* Pt₃TeS₂Se₃ [No. 8]: DFT-LDA (remark: doubtful: it includes the strain energy of another functional's geometry) formation energy -0.4 eV per atom